We ran r2SCAN meta-GGA on AuCuZr (space group I4mm) and found that its mean Zr Bader volume is 14.1 Å3, its mean Cu Bader volume is 15.0 Å3 and its mean Au Bader volume is 22.3 Å3. When Sc₂TbRb₃Se₆ (space group C2/m) is calculated with r2SCAN+rVV10, the conduction-band effective mass is 0.66 m_0. When Zn2V3O8 (space group C2/m) is calculated with r2SCAN+U, the shear modulus of elasticity is 46.3 GPa, the E is 127 GPa, the Poisson's ratio is 0.37, the calculated density is 4.94 g/cm^3, the B is 156 GPa and the universal anisotropy index A^U is 4.1. We ran r2SCAN meta-GGA on Ag2RhIn (space group P4/mmm) and found that its ε1 at 633 nm is -2.1 and its imaginary part of the dielectric function at 633 nm is 15. When Zn₂Ir₄ZrGe (space group P4/mmm) is calculated with r2SCAN meta-GGA, the optical reflectivity R at 450 nm is 53 %, the optical reflectivity R at 550 nm is 47 %, the optical reflectivity R at 633 nm is 50 % and the optical reflectivity R at 650 nm is 51 %. When Ca₈AsP₅ (space group I-4) is calculated with r2SCAN meta-GGA, the ε1 at 633 nm is 4.7 and the imaginary part of the dielectric function at 633 nm is 0.33. We ran r2SCAN meta-GGA on Sc₄TeSe₂ (space group Cmcm) and found that its calculated band gap is 0.00 eV. We ran r2SCAN meta-GGA on Cu₂CaSi (space group P6₃/mmc) and found that its CIE L* is 78, its a* value is 6, its colour coordinate b* is 13 and its C* (CIELAB color) is 14. When Ga₂In₅Ag₄ (space group P-1) is calculated with r2SCAN meta-GGA, the elastic stiffness C24 is 7.7 GPa, the elastic stiffness C25 is 1.3 GPa, the elastic stiffness C26 is 0.1 GPa, the elastic stiffness C34 is 6.5 GPa, the elastic stiffness C35 is 1.1 GPa and the elastic stiffness C36 is 0.7 GPa. We ran r2SCAN+rVV10 on UTlOBr₄ (space group C2/m) and found that its energy offset ΔE to the next same-spin valence band is 0.41 eV. We ran r2SCAN+rVV10 on Al₄AgTe₇ (space group Pmn2₁) and found that its mean net atomic charge of Ag from Bader analysis is 0.15 e, its mean net atomic charge of Al from Bader analysis is 1.97 e and its mean net atomic charge of Te from Bader analysis is -1.15 e. When Cd₂BaLi₂Ge₂ (space group R-3m) is calculated with r2SCAN meta-GGA, the 5p orbital population per Ba atom (occupied states) is 6.0, the occupied Ba 5p band center relative to the Fermi level is -13.72 eV, the 4d orbital population per Cd atom (occupied states) is 10, the occupied Cd 4d band center relative to the Fermi level is -9.12 eV, the 4s orbital population per Ge atom (occupied states) is 1.7 and the occupied Ge 4s band center relative to the Fermi level is -8.07 eV. When PbCa₂Rb₃Br₉ (space group P-3m1) is calculated with r2SCAN+rVV10, the E_hull is 63 meV/atom, the cohesive energy of the solid is 3.46 eV/atom, the calculated density is 3.74 g/cm^3 and the SOC-corrected formation energy is -1.882 eV/atom. When TiCu₃CsSe₄ (space group P2₁/m) is calculated with r2SCAN+rVV10 shifted to the HSE06 gap, the calculated excess of the optical onset over the energy gap is 0.39 eV, the direct absorption onset at α = 10 μm⁻¹ is 2.73 eV, the direct-transition absorption coefficient α(589 nm) is 0.00 per μm and the ideal PCE at 0.5 μm absorber thickness (direct transitions only) is 10.4 %. We ran r2SCAN meta-GGA on Mg2Au9 (space group C2/m) and found that its ħω_p (intraband, unscreened) is 6.66 eV, its lowest of the three principal unscreened plasma energies is 6.16 eV, its −ε′/ε″ (633 nm) is 2.2, its fraction of incident sunlight absorbed by an opaque specimen is 22 %, its luminous transmittance T_lum for a 10 nm thin film is 45 % and its spectral width of the indefinite-permittivity range is 0.00 eV. When Sr2N2I (space group C2/c) is calculated with HSE06 hybrid DFT, the calculated smallest direct gap is 1.07 eV and the calculated energy gap including spin-orbit interaction is 0.90 eV.